{"compound": "orthorhombic CaInI₃", "space_group": "Cmcm", "method": "HSEsol", "theoretical smallest valence-to-conduction band separation at the same k-point [eV]": 3.58, "ρ_calc [g/cm3]": 4.65, "decomposition energy (negative if stable) [meV/atom]": 19}
{"compound": "cubic LiAlSi", "space_group": "F4̄3m", "method": "HSE", "theoretical smallest valence-to-conduction band separation at the same k-point [eV]": 2.29, "ρ_calc [g/cm3]": 2.00, "decomposition energy (negative if stable) [meV/atom]": -99}